Calculated properties

bare Ru(0001) surface, reaction HfCp(NMe2)3 → C11H22HfN3* + H* (by C-H scission; HfCp(NMe2)3 = (cyclopentadienyl)tris(dimethylamido)hafnium) at a full inhibitor layer of CF3COOH (bound by CF3COOH → C2O2F3* + ½ H2; 6.3 per nm²), less one molecule per cell,, A = 1.57 nm² per cell
functional: r2SCAN+rVV10
remark: not checked against measurements
E_TS − E(separated reactants): 0.47 eV
change in transition-state energy on inhibition, inhibited minus uninhibited, most favourable site on each surface: 3.52 eV

TiSi2 in Fddd, Mn on Ti's site
functional: r²SCAN
remark: not checked against measurements
defect formation energy of dissolved Mn, chemical potentials fixed by bulk Mn and bulk Ti: 1.44 eV

gaseous WF5(OtBu), name: (tert-butoxo)pentafluorotungsten
functional: B2GP-PLYP-D3(BJ)//ωB97X-D3(BJ)
remark: not checked against measurements; the ion is at best metastable
adiabatic ionisation energy: 10.53 eV

organosilicate glass (SiCOH) with one methyl group to three Si (modelled as Si30C10O55H30), reaction Si-O + HF → Si-F + H-O of one molecule with one Si-O bond, at one 1.6 Å bond picked as typical, with the attacked Si bonded to 4 O, and the leaving O to 2 Si at an angle of 164° to the bond
functional: r2SCAN+rVV10
remark: this method missed its lab check on reaction energies; the glass is a bond-switching model
free energy change of the reaction at 25 °C with every gaseous species at 1 bar: 0.41 eV
free energy change of the reaction at 400 °C with every gaseous species at 1 bar: 0.97 eV
free energy change of the reaction at 900 °C with every gaseous species at 1 bar: 1.70 eV

amorphous indium zinc oxide with an atomic In:Zn ratio of 1:2, O atom (bonded to 1 In and 3 Zn; 3.41 Å from the defect) at interstitial H (charge -1; as a hydroxyl; nearest metals Zn at 2.5 Å, Zn at 2.5 Å, Zn at 2.7 Å, In at 2.9 Å and Zn at 3.1 Å)
functional: r²SCAN
remark: not checked against measurements; a learned potential made the glass; it may ionize in a larger cell; metals trap two of the electrons, and in HSE06 such forms are almost never as stable as charge +1; includes a lasting rearrangement of the glass; without the cell's charged background, about 0.2 eV higher per unit of positive charge; with the core hole its sign may differ
initial-state chemical shift of the O 1s binding energy from its mean in the defect-free film: -0.32 eV
O 1s binding energy shift in the initial-state approximation, relative to the same atom without the defect: -0.34 eV

Si(100)-(2×1) slab fully H-capped at the dimers, one H per dimer atom, etch step (*Si)2(*SiH)SiF + HF(g) → (*Si)2SiF2 + *SiH2 (HF breaking the Si-Si dimer bond), surface area of 1.18 nm² per cell
functional: transition-state theory on r2SCAN+rVV10
remark: this method missed its lab check on barriers
log10 of the rate of passing over the activation barrier in s⁻¹ per available site, gas reactant at 1 Torr, 25 °C: -14.4
log10 of the rate of passing over the activation barrier in s⁻¹ per available site, gas reactant at 1 Torr, 250 °C: -6.8
log10 of the rate of passing over the activation barrier in s⁻¹ per available site, gas reactant at 1 Torr, 600 °C: -2.7
log10 of the rate constant (s⁻¹) from the adsorbed state at 25 °C: -10.8
log10 of the rate constant (s⁻¹) from the adsorbed state at 250 °C: -0.8
log10 of the rate constant (s⁻¹) from the adsorbed state at 600 °C: 4.5

gaseous Ir(NO), name: nitrosyliridium
functional: PBE0-D3(BJ)//ωB97X-D3(BJ)
remark: not checked against measurements; the double hybrid and the other functionals disagree; includes a large, rough spin-orbit shift
vertical ionization energy: 8.27 eV
adiabatic ionisation energy: 8.15 eV

OH-terminated amorphous SiO₂ (4.1 OH nm⁻²), tricarbonyl(trimethylenemethane)ruthenium adsorbed on a full inhibitor layer of (3-aminopropyl)triethoxysilane (bound by APTES + H* → SiC7H18NO2* + C2H6O; 1.4 per nm²), A = 1.45 nm² per cell
functional: r2SCAN+rVV10
remark: not checked against measurements; one patch of a glass that a learned potential made; the slab has a lower form
E_ads of the molecule (negative = bound): -0.64 eV

elementary step SiH₂F₂* → SiH₂F* + F* on the Si-terminated (011) surface of PtSi (axes b < a < c)
functional: r2SCAN+rVV10//rev-vdW-DF2
remark: not checked against measurements
reaction energy at infinite separation of the adsorbed species: -1.33 eV

an adlayer of atomic F on Al/Ir-terminated IrAl(110), 1.02 nm² cell
functional: RPBE//rev-vdW-DF2
remark: not checked against measurements
integral formation energy per adsorbate at 1.0 nm⁻², referred to gaseous F₂: -3.13 eV

the reaction cyclo[CH(SiI3)CHCHCHCH]* → cyclo[CH(SiI2)CHCHCHCH]* + I* on Si-terminated TiSi(210) (axes b < c < a)
functional: harmonic transition-state theory on r2SCAN+rVV10//rev-vdW-DF2
remark: the same calculation in rev-vdW-DF2 missed its lab check on barriers; the saddle is mainly another motion than the bond's breaking
log10(k_1/s⁻¹), forward step, T = 200 °C: 11.3
log10(k_1/s⁻¹), forward step, T = 300 °C: 11.4
log10(k_1/s⁻¹), forward step, T = 400 °C: 11.4
log10 of the reverse reaction rate per site in s⁻¹ at unit coverages and 300 °C: 0.5
log10 of the reactive uptake coefficient per gas-surface collision at T = 300 °C: 0.0

monoclinic arsenic telluride, silicon at an interstitial site
functional: DD-RSH-CAM
r_min(Si–As), charge state q = +2: 2.40 angstrom

In-site-doped InAs (F-43m) with 5.6×10²⁰ Ge atoms per cm³ (3.12% of that sublattice), neutral dopants in a periodic supercell, lattice constants fixed at the undoped r2SCAN+rVV10 values, without SOC
functional: LAK on r2SCAN geometries
remark: not checked against measurements
ΔE_C on doping, lowest sublevel of the split edge: -0.191 eV
spectral weight of the lowest level of the split conduction band edge: 86 %
energy shift on doping of the second-lowest component of the split conduction band minimum: 0.634 eV
spectral weight of the first excited sublevel of the split conduction band minimum (CBM): 11 %

bare W(110) surface, dicarbonyl(methylcyclopentadienyl)(nitrosyl)molybdenum adsorbed on a full inhibitor layer of aniline (bound by aniline → C6H6N* + ½ H2; 2.0 per nm²), less one molecule per cell,, A = 1.48 nm² per cell
functional: transition-state theory on rev-vdW-DF2//r2SCAN+rVV10
remark: not checked against measurements; the adsorbed molecule has taken so much charge that it has all but reacted; with estimated vibrations
molecular desorption activation energy from the local Arrhenius slope at 250 °C: 5.60 eV
log10 of the rate constant for non-dissociative desorption in s⁻¹ at 150 °C: -44.6
log10 of the rate constant for non-dissociative desorption in s⁻¹ at 250 °C: -31.8
log10 of the rate constant for non-dissociative desorption in s⁻¹ at 350 °C: -23.2

pristine Ag(111), ordered monolayer of the thiol C11H24S (R-SH → RS* + ½ H2, R = undecyl), surface density 3.97 molecules per nm², 2 in each cell
functional: rev-vdW-DF2
remark: without the metal adatoms that real thiolates bind
number of gauche defects in the tails: 0 per cell
mean number of surface anchoring bonds: 2.5 per molecule
average distance from the adsorbate's S to the surface Ag atoms it is bonded to: 2.58 angstrom

the aqueous cleavage of the Si-N bond of Si(CH3)2(NH2)-NHSiH3 (a cluster model of SiCN) by HF with H3O⁺, 3 further explicit waters, etchant at 1 mol/L, its parts already together, associative path
functional: ωB97M-V/C-PCM//B3LYP-D4
remark: this method missed its lab check; ωB97M-V's Si-N barriers are far below those from measured etch rates
maximum Gibbs energy rise from the reactants or any minimum to a later transition state at 25 °C: 31.5 kJ/mol
log10 of the pseudo-first-order Eyring rate constant per bond in s⁻¹ at 25 °C and 1 mol/L preassociated etchant: 7.3

Al(CH₃)₃ adsorbed on the Al-terminated (001) face of θ-CuAl₂ after chlorine preadsorption to 8.2 atoms per nm², in-plane cell area 1.46 nm²
functional: rev-vdW-DF2
remark: this method missed its lab check on clean surfaces; the surface itself rearranges
adsorption energy (negative values indicate binding): -0.66 eV

(Ga, Mo) co-doped rutile TiO₂ with 2 Ga and 1 Mo on Ti sites in 8 formula units, lowest-energy config. found, stress = 0, s.g. Imm2, ideal-rutile axes a ≤ b
functional: PBEsol
remark: not checked against measurements
unit-cell dimension a: 4.609 angstrom
unit cell parameter b: 4.609 angstrom
cell length c: 2.957 angstrom
volume per f.u.: 31.39 Å3
maximum angular distortion of the unit cell from 90°: 1.7 degrees

single In atom on free-standing monolayer 1H-MoSe₂ with one Se of the top layer substituted by O
functional: RPBE on r2SCAN+rVV10 geometries
remark: not checked against measurements
permeation barrier through the sheet from the upper side, relative to the adsorption site where the atom lands: 5.42 eV
bottom-to-top penetration barrier (E_b) from the as-landed adsorbed state: 5.14 eV

4H-silicon carbide in P6₃mc, carbon-site tin, polytype 4H, site C_h, defect charge q = 0, defect conc. 1E20/cm3, directional avg.
functional: HSE06 (partly with r2SCAN force constants) + T-matrix and Boltzmann transport
remark: the same calculation in r2SCAN missed its lab check; from a small supercell, whose images affect the defect strongly
LTC at room temperature with a 20 nm boundary MFP: 24.3 W m⁻¹ K⁻¹
LTC at room temperature with a 100 nm boundary MFP: 49.5 W m⁻¹ K⁻¹
LTC at room temperature with a 1000 nm boundary MFP: 78.4 W m⁻¹ K⁻¹

a free-standing (112) film of 8 cation layers cut from tetragonal (P42/nmc) HfO2, indexed on a 3.6 × 3.6 × 5.2 Å cell, with 3 HF taken up on each face per 36 Å² cell
functional: r2SCAN+rVV10
remark: the same calculation in HSE06 missed its lab check; it may have no barrier to the lower form; sensitive to the arrangement of H; only metastable; the k-mesh can miss a band edge
ionization energy (IE) from the bulk VBM to the mean vacuum level of the two faces: 7.92 eV

MgF2(110), ligand transfer F* + Si(CH3)4 → CH3* + SiF(CH3)3, which hands CH3 to a top Mg atom (originally bonded to 5 F), 1.58 nm² cell
functional: r2SCAN+rVV10
remark: this method missed its lab check on barriers
forward activation barrier starting from the adsorbed reactant: 2.52 eV
transition-state energy vs. reactants at infinite separation: 1.58 eV
reverse barrier from the adsorbed products: 0.66 eV
effective activation energy E_a,eff (largest uphill climb from any state to a later one, desorption included): 2.52 eV

second intermediate state on the reaction path for Sc–O bond rupture by HF in water-solvated Sc(OH)₂(H₂O)-OSc(OH)₂(H₂O) (cluster model for Sc₂O₃), 3 further explicit waters, etchant at 1 mol/L, a path on which the metal first binds the new group; at this point: with the bond whole and a new group other than water on the metal
functional: B3LYP-D4/C-PCM
distance between the central Sc and the leaving O: 2.370 angstrom
Sc–F distance to the incoming group: 1.937 angstrom
angle subtended at the central atom by the added group and the leaving group: 87 degrees

cubic nickel monoaluminide (NiAl) in Pm3̄m, shear plane (110), shear direction [11̄1], remaining stresses zero
functional: r²SCAN
volumetric strain at a shear strain of 1.4%: 0.0 %
volumetric strain at a shear strain of 3.5%: 0.1 %
volumetric strain at a shear strain of 7%: 0.2 %
volumetric strain at a shear strain of 10.5%: 0.3 %
volumetric strain at a shear strain of 14%: 0.6 %
volumetric strain at a shear strain of 17.5%: 0.8 %